Task: estimate the ωB97M-V/C-PCM//B3LYP-D4 result for the aqueous cleavage of the Si-O bond of Si(OH)2-O in the ring Si(OH)2O(SiH2O)3 (a cluster model of SiO2) by H3PO4 (microsolvated by 3 extra waters, 1 mol/L etchant, associative route) (remark: this method missed its lab check; the change with temperature is unreliable).
Answer: log10 k (Eyring, per bond, k in s⁻¹, 80 °C, 1 M etchant) -0.5 and log10 k (Eyring, per bond, k in s⁻¹, 160 °C, 1 M etchant) -0.2

Task: estimate the PBE0-D3(BJ)/SMD//B3LYP-D4 result for the aqueous cleavage of the Si-H bond of SiH-H on an edge of a ten-atom cage cut from silicon and capped with H, as on a (100) face (a cluster model of silicon) by HF2⁻ (3 further explicit waters, etchant at 1 mol/L, associative path) (remark: this method missed its lab check; the change with temperature is unreliable; a structure keeps a stray imaginary mode; the vibrations don't confirm a saddle; B3LYP-D4 and ωB97M-V disagree, so the saddle may be misplaced).
Answer: log10 k (Eyring, per bond, k in s⁻¹, 80 °C, 1 M etchant) -5.0

Task: estimate the PBE0-D3(BJ)/SMD//B3LYP-D4 result for the aqueous cleavage of the Si-Si bond of SiF-Si under the dimer of a nine-atom cage cut from Si(100) and capped with H (a cluster model of silicon) by F⁻ (3 further explicit waters, etchant at 1 mol/L, associative path) (remark: this method missed its lab check; the change with temperature is unreliable; rough, as its top isn't a saddle).
Answer: log10 k (Eyring, per bond, k in s⁻¹, 80 °C, 1 M etchant) -0.3

Task: estimate the LC-ωPBE-D3(BJ)/SMD//B3LYP-D4 result for the breaking of the Si-Ge bond in a cluster model of SiGe, Si(GeH₃)(OH)₂-GeH₃, on reaction with NH₂O⁻ in the aqueous phase (microsolvated by 3 extra waters, 1 mol/L etchant, associative route) (remark: this method missed its lab check; the change with temperature is unreliable; ωB97M-V's barriers for Ge and SiGe are far above those from measured etch rates).
Answer: log10 k (Eyring, per bond, k in s⁻¹, 80 °C, 1 M etchant) 6.9

Q: What does ωB97M-V/C-PCM//B3LYP-D4 give for the breaking of the Mo-O bond in a cluster model of MoO₃, MoO₂(OH)-OMoO₂OH, on reaction with OH⁻ in the aqueous phase (3 more waters included explicitly, 1 mol dm⁻³ etchant, proceeds by hydrolysis) (remark: this method missed its lab check; the change with temperature is unreliable; the metal has fewer neighbors than in many solids, so may react far more easily than its film; the metal may hold too few waters; ωB97M-V's barriers on metals are below measured ones; forms with a further bridge, which can be much lower, were left out)?
A: The log10 k (Eyring, per bond, k in s⁻¹, 80 °C, 1 M etchant) is 9.9.

Task: estimate the ωB97M-V/C-PCM//B3LYP-D4 result for the breaking of the Si-O bond in a cluster model of SiO₂, Si(OSiH₃)(OH)₂-OSiH₃, on reaction with NH₃ in the aqueous phase (microsolvated by 3 extra waters, 1 mol/L etchant, associative route) (remark: this method missed its lab check; the change with temperature is unreliable).
Answer: log10 k (Eyring, per bond, k in s⁻¹, 80 °C, 1 M etchant) -8.6

Task: estimate the r²SCAN-D4/SMD//B3LYP-D4 result for the aqueous cleavage of the Hf-O bond of Hf(OH)3-OSi(OH)3 (a cluster model of a silicate of Hf) by water (hydrolytic cleavage in neat water with 3 additional explicit waters) (remark: this method missed its lab check; the change with temperature is unreliable; the metal has fewer neighbors than in many solids, so may react far more easily than its film; the metal may hold too few waters; ωB97M-V's barriers on metals are below measured ones; forms with a further bridge, which can be much lower, were left out).
Answer: log10 k (Eyring, per bond, k in s⁻¹, 80 °C, pure water) 6.1 and log10 k (Eyring, per bond, k in s⁻¹, 160 °C, pure water) 7.2

Q: What does ωB97M-V/C-PCM//B3LYP-D4 give for the aqueous cleavage of the Y-O bond of Y(OH)2(H2O)-OSi(OH)3 (a cluster model of a silicate of Y) by water (hydrolytic cleavage in neat water with 3 additional explicit waters) (remark: this method missed its lab check; the change with temperature is unreliable; the metal has fewer neighbors than in many solids, so may react far more easily than its film; the metal may hold too few waters; ωB97M-V's barriers on metals are below measured ones; forms with a further bridge, which can be much lower, were left out)?
A: The log10 k (Eyring, per bond, k in s⁻¹, 80 °C, pure water) is 2.1 and the log10 k (Eyring, per bond, k in s⁻¹, 160 °C, pure water) is 3.9.

Q: What does DLPNO-CCSD(T)/CBS//B3LYP-D4 plus ωB97M-V/SMD solvation give for the aqueous cleavage of the Si-C bond of Si(OH)3-CH=CH2 (a cluster model of a low-k film, as made or after a plasma) by OH⁻ (microsolvated by 3 extra waters, 1 mol/L etchant, associative route) (remark: this method missed its lab check; the change with temperature is unreliable; B3LYP-D4 and ωB97M-V disagree, so the saddle may be misplaced)?
A: The log10 k (Eyring, per bond, k in s⁻¹, 80 °C, 1 M etchant) is -4.1.

Q: What does LC-ωPBE-D3(BJ)/SMD//B3LYP-D4 give for the aqueous cleavage of the Si-O bond of Si(OH)3-OSi(OH)3 (a cluster model of SiO2) by HCl (3 further explicit waters, etchant at 1 mol/L, its parts already together, associative path) (remark: this method missed its lab check; the change with temperature is unreliable)?
A: The log10 k (Eyring, per bond, k in s⁻¹, 80 °C, 1 M preassociated etchant) is -0.7.

Q: What does PBE0-D3(BJ)/SMD//B3LYP-D4 give for aqueous-phase Zn–O bond scission by HCl in the Zn(OH)(H₂O)₂–OIn(OH)₂(H₂O) cluster model of In-, Ga-, Zn- or Sn-based oxides (IGZO, ITO, etc.) (microsolvated by 3 additional H2O, c(preassociated etchant) = 1 mol/L, entering ligand first adds to the metal center) (remark: this method missed its lab check; the change with temperature is unreliable; the metal has fewer neighbors than in many solids, so may react far more easily than its film; the metal may hold too few waters; ωB97M-V's barriers on metals are below measured ones; forms with a further bridge, which can be much lower, were left out)?
A: The log10 k (Eyring, per bond, k in s⁻¹, 80 °C, 1 M preassociated etchant) is 8.2.

Task: estimate the LC-ωPBE-D3(BJ)/SMD//B3LYP-D4 result for the aqueous cleavage of the Si-O bond of Si(OH)2-O in the ring Si(OH)2O(SiH2O)2 (a cluster model of strained SiO2) by F⁻ (microsolvated by 3 extra waters, 1 mol/L etchant, associative route) (remark: this method missed its lab check; the change with temperature is unreliable).
Answer: log10 k (Eyring, per bond, k in s⁻¹, 80 °C, 1 M etchant) 3.0

Task: estimate the PBE0-D3(BJ)/SMD//B3LYP-D4 result for the aqueous cleavage of the Ge-Si bond of GeH2(SiH3)-SiH3 (a cluster model of SiGe) by HF (3 further explicit waters, etchant at 1 mol/L, direct path with no adduct) (remark: this method missed its lab check; the change with temperature is unreliable; ωB97M-V's barriers for Ge and SiGe are far above those from measured etch rates).
Answer: log10 k (Eyring, per bond, k in s⁻¹, 80 °C, 1 M etchant) -13.8

Q: What does LC-ωPBE-D3(BJ)/SMD//B3LYP-D4 give for the breaking of the In-N bond in a cluster model of InN, In(OH)₂(H₂O)-NH₂, on reaction with OH⁻ in the aqueous phase (3 more waters included explicitly, 1 mol dm⁻³ etchant, proceeds by hydrolysis) (remark: this method missed its lab check; the change with temperature is unreliable; the metal has fewer neighbors than in many solids, so may react far more easily than its film; the metal may hold too few waters; ωB97M-V's barriers on metals are below measured ones)?
A: The log10 k (Eyring, per bond, k in s⁻¹, 80 °C, 1 M etchant) is 8.8.

Task: estimate the r²SCAN-D4/SMD//B3LYP-D4 result for the aqueous cleavage of the Zn-O bond of Zn(OH)(H2O)2-OIn(OH)2(H2O) (a cluster model of an oxide of In, Ga, Zn or Sn, such as IGZO or ITO) by acid hydrolysis with H3O⁺ (3 more waters included explicitly, 1 mol dm⁻³ etchant, proceeds by hydrolysis) (remark: this method missed its lab check; the change with temperature is unreliable; the metal has fewer neighbors than in many solids, so may react far more easily than its film; the metal may hold too few waters; ωB97M-V's barriers on metals are below measured ones; forms with a further bridge, which can be much lower, were left out).
Answer: log10 k (Eyring, per bond, k in s⁻¹, 80 °C, 1 M etchant) 8.5 and log10 k (Eyring, per bond, k in s⁻¹, 160 °C, 1 M etchant) 9.1

Task: estimate the LC-ωPBE-D3(BJ)/SMD//B3LYP-D4 result for the aqueous cleavage of the Si-O bond of Si(CH2SiH3)(OH)2-OSiH3 (a cluster model of a low-k film or a silane's monolayer) by acid hydrolysis with H3O⁺ (microsolvated by 3 extra waters, 1 mol/L etchant, associative route) (remark: this method missed its lab check; the change with temperature is unreliable; probably too high, as the hydronium must stay beside the bond).
Answer: log10 k (Eyring, per bond, k in s⁻¹, 80 °C, 1 M etchant) -3.5 and log10 k (Eyring, per bond, k in s⁻¹, 160 °C, 1 M etchant) -2.3

Task: estimate the r²SCAN-D4/SMD//B3LYP-D4 result for Si-H cleavage by H2O(l) in Si(SiH₃)(OH)₂-H (cluster model for Si) (associative mechanism, in pure water, 3 extra water molecules treated explicitly) (remark: this method missed its lab check; the change with temperature is unreliable).
Answer: log10 k (Eyring, per bond, k in s⁻¹, 80 °C, pure water) 0.4 and log10 k (Eyring, per bond, k in s⁻¹, 160 °C, pure water) 1.0

Q: What does r²SCAN-D4/SMD//B3LYP-D4 give for the aqueous cleavage of the Si-O bond of SiF2-O in the ring SiF2O(SiH2O)4 (a cluster model of SiO2) by F⁻ (microsolvated by 3 extra waters, 1 mol/L etchant, associative route) (remark: this method missed its lab check; the change with temperature is unreliable)?
A: The log10 k (Eyring, per bond, k in s⁻¹, 80 °C, 1 M etchant) is 7.2.

Q: What does PBE0-D3(BJ)/SMD//B3LYP-D4 give for hydrolytic Si–N scission by liquid H2O in a SiH(OH)₂-NHSiH₃ cluster representing silicon nitride (microsolvated by 3 additional waters, in pure water, direct adduct-free channel) (remark: this method missed its lab check; the change with temperature is unreliable; ωB97M-V's Si-N barriers are far below those from measured etch rates)?
A: The log10 k (Eyring, per bond, k in s⁻¹, 80 °C, pure water) is -0.1 and the log10 k (Eyring, per bond, k in s⁻¹, 160 °C, pure water) is 0.9.

Task: estimate the PBE0-D3(BJ)/SMD//B3LYP-D4 result for the oxidation of GeH(SiH₃)F–SiH₃ (SiGe model cluster) at the Ge–Si bond by CH3COOOH(aq) (microsolvated by 3 additional H2O, c(etchant) = 1 mol/L, oxidation in multiple steps) (remark: this method missed its lab check; the change with temperature is unreliable; ωB97M-V's barriers for Ge and SiGe are far above those from measured etch rates).
Answer: log10 k (Eyring, per bond, k in s⁻¹, 80 °C, 1 M etchant) 0.1

Task: estimate the r²SCAN-D4/SMD//B3LYP-D4 result for the aqueous cleavage of the Ga-O bond of [Ga(OH)3-OSi(OH)3]⁻ (a cluster model of a silicate of Ga) by HF with H3O⁺ (microsolvated by 3 additional H2O, c(preassociated etchant) = 1 mol/L, entering ligand first adds to the metal center) (remark: this method missed its lab check; the change with temperature is unreliable; the metal has fewer neighbors than in many solids, so may react far more easily than its film; the metal may hold too few waters; ωB97M-V's barriers on metals are below measured ones; forms with a further bridge, which can be much lower, were left out).
Answer: log10 k (Eyring, per bond, k in s⁻¹, 80 °C, 1 M preassociated etchant) 9.0

Q: What does LC-ωPBE-D3(BJ)/SMD//B3LYP-D4 give for the aqueous cleavage of the Si-Si bond of Si(SiH3)2(OH)-SiH3 (a cluster model of silicon) by two HF (3 further explicit waters, etchant at 1 mol/L, its parts already together, associative path) (remark: this method missed its lab check; the change with temperature is unreliable)?
A: The log10 k (Eyring, per bond, k in s⁻¹, 80 °C, 1 M preassociated etchant) is -6.7.

Q: What does LC-ωPBE-D3(BJ)/SMD//B3LYP-D4 give for the aqueous cleavage of the In-O bond of In(OH)2(H2O)-OGa(OH)2(H2O) (a cluster model of an oxide of In, Ga, Zn or Sn, such as IGZO or ITO) by HF (3 additional explicit waters, etchant concentration 1 mol/L, via initial coordination of the entering group to the metal) (remark: this method missed its lab check; the change with temperature is unreliable; the metal has fewer neighbors than in many solids, so may react far more easily than its film; the metal may hold too few waters; ωB97M-V's barriers on metals are below measured ones; forms with a further bridge, which can be much lower, were left out)?
A: The log10 k (Eyring, per bond, k in s⁻¹, 80 °C, 1 M etchant) is 7.0.

Task: estimate the LC-ωPBE-D3(BJ)/SMD//B3LYP-D4 result for the aqueous-phase HF attack that cleaves the Ti–O bond of the Ti-silicate model cluster Ti(OH)₃-OSi(OH)₃ (3 additional explicit waters, etchant concentration 1 mol/L, via initial coordination of the entering group to the metal) (remark: this method missed its lab check; the change with temperature is unreliable; the metal has fewer neighbors than in many solids, so may react far more easily than its film; the metal may hold too few waters; ωB97M-V's barriers on metals are below measured ones; forms with a further bridge, which can be much lower, were left out).
Answer: log10 k (Eyring, per bond, k in s⁻¹, 80 °C, 1 M etchant) 7.9